DFT results

When GaZn2Ti3 (No. 65) is calculated with r2SCAN+SOC, the theoretical bandgap is 0.00 eV.
When HBiSe2O6 (No. 9) is calculated with HSEsol+SOC, the theoretical bandgap is 4.11 eV.
We ran hybrid DFT (HSE06) on a film with its surfaces parallel to the (100) planes of HfNiAs2 (film thickness ~10 Å, plane indexed on the ordered lattice, Bi replacing the outermost As atoms) and found that its theoretical bandgap is 0.00 eV.
We ran HISS on PdSr2 (No. 140) and found that its theoretical bandgap is 0.00 eV.
When the (10-10) surface of ScCaSe2 (No. 166) (5.7-Å-thick slab) is calculated with hybrid DFT (HSE06), the theoretical bandgap is 0.00 eV.
We ran hybrid DFT (HSE06) on AuAsO4 (No. 82) and found that its theoretical bandgap is 3.75 eV.
When the (100) surface of Nb2TaGe2 (No. 127) (10.2-Å-thick slab) is calculated with HSEsol, the theoretical bandgap is 0.00 eV.
We ran hybrid DFT (HSE06) on NiCu2Al3 (P4/mmm) and found that its theoretical bandgap is 0.00 eV.
We ran ωB97X on SrMg5S6 (C2/m) and found that its theoretical bandgap is 9.09 eV.
We ran hybrid DFT (HSE06) on the (001) surface of MoNaF6 (No. 225) (12.6-Å-thick slab) (remark: doubtful) and found that its theoretical bandgap is 1.60 eV.
When Al2O3 (C2/c) is calculated with sX-LDA, the theoretical bandgap is 6.21 eV. Experimentally, Al2O3 (phase not stated) has a band gap of 9.0 eV (bulk).
We ran MS1 on the (001) surface of GeSi4 (No. 141) (film thickness: 13.7 Å, termination: H) and found that its theoretical bandgap is 1.40 eV. In the lab, Si0.8Ge0.2 (alloy, amorphous) shows an optical gap of 1.62 eV (film, hydrogenated (a-Si1-xGex:H), glow discharge).
We ran HISS on the (100) surface of cobalt tellurite (CoTeO3) (No. 62) (12.0-Å-thick slab) (remark: not the ground state) and found that its theoretical bandgap is 4.40 eV.
When ZrHfS3Se (Cm) is calculated with HSE06+D3(BJ), the theoretical bandgap is 1.35 eV.
We ran DFT (r2SCAN) on the (101) surface of NiGe4 (P4/nbm) (7.6 Å film) and found that its theoretical bandgap is 0.00 eV.
When Pb4RbCs3Br12 (No. 229) is calculated with hybrid DFT (HSE06), the theoretical bandgap is 2.34 eV.
We ran PBEsol+SOC on SnVS4 (No. 14) and found that its theoretical bandgap is 0.00 eV.
When the (11-20) surface of Ba2PtAl (R3m) (8.9 Å film) is calculated with DFT (r2SCAN), the theoretical bandgap is 0.00 eV.
When WCrVMnO8 (No. 35) is calculated with DFT (r2SCAN), the theoretical bandgap is 0.00 eV.
When the (100) surface of Ca2CdSbBi (Cmc21) (7.0 Å film) is calculated with HISS, the theoretical bandgap is 0.57 eV.
We ran hybrid DFT (HSE06) on the (111) surface of Ir3U (No. 221) (6.9-Å-thick slab) and found that its theoretical bandgap is 0.00 eV. As measured, bulk Ir3U (AuCu3 type, Pm-3m) has a band gap of 0 eV (a metal, no gap).
We ran hybrid DFT (HSE06) on the (11-20) surface of dhcp iron monohydride (3.9-Å-thick slab) and found that its theoretical bandgap is 0.00 eV.
When SrAg2SiTe3Se (P1) is calculated with hybrid DFT (HSE06), the theoretical bandgap is 0.70 eV.
When the (100) surface of LiFrPo (No. 129) (12.9-Å-thick slab) is calculated with DFT (PBEsol), the theoretical bandgap is 1.29 eV.